Li₂CaPaF₈ in I4̄, tetragonal by r2SCAN meta-GGA => volume 12.6 Å³ per atom
TlCuScSe₃ in P2₁/m, monoclinic by r2SCAN+rVV10 => field gradient Vzz (Sc) 0.71 ×10²¹ V/m², field gradient's asymmetry (Sc) 0.60, quadrupole coupling size (Sc) 3.80 MHz, highest NQR line (Sc) 0.782 MHz
MgS in Pmmn, orthorhombic by r2SCAN shifted to the HSE06 gap => refractive index at 589 nm (along a) 1.97, refractive index at 589 nm (along b) 2.00, refractive index at 589 nm (along c) 1.95 [observed: MgS (B1, Fm-3m): refractive index = 2.271 (at 589 nm); MgS (Fm-3m): refractive index = 2.271 (at 589 nm, 298 K)]
Ag₂CuHgCl₆ in P1, triclinic by r2SCAN+rVV10 => energy above hull 36 meV/atom, cohesive energy 2.64 eV/atom, density 5.03 g/cm³, formation energy with spin-orbit coupling -0.724 eV/atom
Ti2RhPt in P4/mmm by r2SCAN meta-GGA => absorption of a small sphere in water (400 to 700 nm) 13 μm²/μm³, absorption of a small sphere in water (700 to 1350 nm) 4.6 μm²/μm³
La6RhAu2C in P21/c by r2SCAN meta-GGA => field gradient Vzz (Rh) -1.20 ×10²¹ V/m², field gradient's asymmetry (Rh) 0.67, field gradient Vzz (C) -0.39 ×10²¹ V/m², field gradient's asymmetry (C) 0.70
CsNpTiS₄ in P1̄, triclinic by r2SCAN+rVV10 shifted to the HSE06 gap => refractive index at long wavelengths 2.31, electronic permittivity 5.32, refractive index at 589 nm 2.53, birefringence at long wavelengths 0.236, birefringence at 589 nm 0.397, onset of direct absorption at 1 per μm 2.47 eV
CaRh₂Sn in Fm3̄m, cubic by r2SCAN meta-GGA => volume 17.5 Å³ per atom
C₁₆H₁₆O₁₄U in P1̄, triclinic by r2SCAN+rVV10 => electrons per atom (filled shells, U 6d) 1.7, band centre from the valence band top (filled shells, U 6d) -4.24 eV, electrons per atom (filled shells, U 5f) 2.5, band centre from the valence band top (filled shells, U 5f) -2.50 eV, electrons per atom (filled shells, H 1s) 0.5, band centre from the valence band top (filled shells, H 1s) -6.57 eV
UPdGe in Pnma, orthorhombic by r2SCAN meta-GGA => net moment 0.00 μB per atom
Au₂Zn₂Sn in P4/mbm, tetragonal by r2SCAN meta-GGA => permittivity at 633 nm (ε1) -32, permittivity at 633 nm (ε2) 21
Cs₃Bi₂Br₉ in P3̄m1, trigonal by r2SCAN+rVV10 => energy of formation -1.42 eV per atom
CoSi2 in Cmce by r2SCAN meta-GGA => mean Bader basin volume (Co) 12.4 Å³, mean Bader basin volume (Si) 12.1 Å³
Ho₃ReO₇ in C222₁, orthorhombic by HSE06 hybrid DFT (remark: 4f levels left out) => calculated band gap 1.85 eV
KCu₂H₃P₂O₈F₂ in C2/m, monoclinic by r2SCAN shifted to the HSE06 gap => refractive index at 589 nm (along c) 1.56, refractive index at 589 nm (along b) 1.60, refractive index at 589 nm (perpendicular to the bc plane) 1.63
Hg2TcF6 in P-1 by r2SCAN meta-GGA => mean electron mass 0.76 electron masses